Simulation summary

r²SCAN+rVV10 shifted to the HSE06 gap run on C4H3ClO4 (P21/c) finished: onset of direct absorption at 1 per μm = 4.92 eV, calculated onset above band gap = 0.10 eV, onset of direct absorption at 10 per μm = 4.92 eV, direct absorption at 589 nm = 0.00 per μm, efficiency of an ideal solar cell 0.5 μm thick by direct absorption = 0.0 %
HSE06 run on K3TmSi2O7 (No. 193) (remark: 4f levels left out) finished: calculated least direct gap = 5.40 eV
r²SCAN run on CuPt-type PdAg finished: unscreened plasma energy of free electrons = 6.45 eV, least unscreened plasma energy over polarisations = 6.08 eV, plasmonic quality −ε1/ε2 at 633 nm = 0.45, sunlight absorbed by an opaque piece = 34 %, daylight through a 10 nm film = 30 %, width of hyperbolic range = 0.00 eV
r²SCAN run on YHfGa6 (No. 123) finished: reflectance (450 nm) = 67 %, reflectance (550 nm) = 63 %, reflectance (633 nm) = 64 %, reflectance (650 nm) = 64 %
r²SCAN+rVV10 run on EuAl2Te4 (No. 125) finished: site moments (Eu) = 6.96 μB
r²SCAN run on YCoGe2 (No. 63) finished: formation energy = -0.61 eV/atom
r²SCAN run on RbFeIO6 (No. 149) finished: nearest neighbours (I–O) = 1.89 Å, nearest neighbours (Fe–O) = 1.91 Å, nearest neighbours (Rb–O) = 2.88 Å
r²SCAN run on ScRhCu2 (No. 139) finished: plasma frequency = 4.03 eV, rms Fermi velocity = 5.72 ×10⁵ m/s, resistivity times mean free path = 18.7 ×10⁻¹⁶ Ω m², lowest plasma frequency = 3.74 eV, highest plasma frequency = 4.56 eV, resistivity times mean free path along best axis = 14.7 ×10⁻¹⁶ Ω m²
r²SCAN run on CaPd2Al (P63/mmc) finished: interband ε2 (3 eV) = 6.1, interband ε2 (5 eV) = 3.3
r²SCAN run on K2B4O7 (No. 2) finished: elastic constant (C44) = 25.1 GPa, elastic constant (C55) = 26.9 GPa, elastic constant (C66) = 25.0 GPa, elastic constant (C14) = -6.8 GPa, elastic constant (C15) = 3.0 GPa, elastic constant (C16) = -4.9 GPa
r²SCAN run on Y2AgZn3Ga4 (P-4m2) finished: colour CIELAB (L*) = 80, colour CIELAB (a*) = 0.00, colour CIELAB (b*) = 2, colour CIELAB (C*) = 2
r²SCAN+rVV10 run on CsYAs2S7 (No. 5) finished: energy above hull = 54 meV/atom, cohesive energy = 3.83 eV/atom, density = 3.19 g/cm³
r²SCAN shifted to the HSE06 gap run on Bi2CdO6 (P321) finished: calculated onset above band gap = 0.30 eV, onset of direct absorption at 10 per μm = 2.47 eV, direct absorption at 589 nm = 6.9 per μm, efficiency of an ideal solar cell 0.5 μm thick by direct absorption = 22.8 %
r²SCAN+U run on YbFe2O4 (C2/m) finished: colour CIELAB (L*) = 42, colour CIELAB (a*) = 3, colour CIELAB (b*) = -1, colour CIELAB (C*) = 3
r²SCAN run on La4Ru2In5 (No. 10) finished: interband ε2 (0.5 eV) = 96, interband ε2 (0.75 eV) = 59, interband ε2 (1 eV) = 40, interband ε2 (1.25 eV) = 31, interband ε2 (1.5 eV) = 26, interband ε2 (2 eV) = 17
r²SCAN run on La2Rh4GeSb3 (No. 115) finished: net magnetic moment = 0.07 μB/atom
r²SCAN run on CaSc2Rh3 (No. 123) finished: nearest neighbours (Sc–Rh) = 2.71 Å, nearest neighbours (Ca–Rh) = 3.00 Å
r²SCAN run on Mg2RhSi2 (No. 12) finished: states at the Fermi level per eV per atom of its element (Rh 4d) = 0.32, states at the Fermi level per eV per atom of its element (Si 3p) = 0.34
r²SCAN run on Sc5NSe4 (No. 87) finished: bulk modulus = 86 GPa
r²SCAN run on LaMn2C2 (No. 70) finished: reflectance (450 nm) = 43 %, reflectance (550 nm) = 46 %, reflectance (633 nm) = 46 %, reflectance (650 nm) = 47 %
r²SCAN run on Ta2Nb4C3S3 (No. 15) finished: nearest neighbours (Ta–C) = 2.15 Å, nearest neighbours (Nb–C) = 2.21 Å, nearest neighbours (Nb–S) = 2.61 Å
r²SCAN run on Ca3YIn4 (No. 123) finished: plasma frequency = 4.81 eV, rms Fermi velocity = 7.16 ×10⁵ m/s, resistivity times mean free path = 16.7 ×10⁻¹⁶ Ω m², lowest plasma frequency = 4.80 eV, highest plasma frequency = 4.84 eV, resistivity times mean free path along best axis = 16.6 ×10⁻¹⁶ Ω m²
r²SCAN run on Y2Pt4In3Sn (No. 115) finished: permittivity at 633 nm (ε1) = -3.8, permittivity at 633 nm (ε2) = 14
r²SCAN run on Sc2MgRh5B2 (No. 127) finished: permittivity at 633 nm (ε1) = 3.9, permittivity at 633 nm (ε2) = 20
r²SCAN run on Zr4Fe2Al5 (No. 10) finished: electrons per atom (filled shells, Zr 4d) = 3.2, band centre from the Fermi level (filled shells, Zr 4d) = -2.01 eV, electrons per atom (filled shells, Fe 3d) = 6.8, band centre from the Fermi level (filled shells, Fe 3d) = -2.32 eV, electrons per atom (filled shells, Al 3p) = 2.2, band centre from the Fermi level (filled shells, Al 3p) = -2.64 eV
r²SCAN run on YCu6Zn6 (No. 71) finished: plasma frequency = 4.62 eV, rms Fermi velocity = 5.39 ×10⁵ m/s, resistivity times mean free path = 13.8 ×10⁻¹⁶ Ω m², lowest plasma frequency = 4.46 eV, highest plasma frequency = 4.76 eV, resistivity times mean free path along best axis = 13.1 ×10⁻¹⁶ Ω m²
HSE06 run on AuGaS2 (No. 43) finished: calculated band gap = 2.59 eV
r²SCAN+rVV10 run on K6BaCl8 (Fm-3m) finished: energy above hull = 50 meV/atom, cohesive energy = 3.60 eV/atom, density = 2.19 g/cm³
r²SCAN+rVV10 run on RbCaPS4 (P21/m) finished: volume = 25.4 Å³/atom
r²SCAN+rVV10 shifted to the HSE06 gap run on C9H19NO7 (No. 1) finished: refractive index at 589 nm (at 48° from b) = 1.55, refractive index at 589 nm (another way at 48° from b) = 1.59, refractive index at 589 nm (at 34° from c) = 1.61
r²SCAN+U+rVV10 run on RbYNiCl6 (No. 149) finished: net magnetic moment = 0.22 μB/atom
r²SCAN+rVV10 run on Tl2SeS4 (No. 12) finished: mean Bader basin volume (Tl) = 28.6 Å³, mean Bader basin volume (Se) = 22.7 Å³, mean Bader basin volume (S) = 23.5 Å³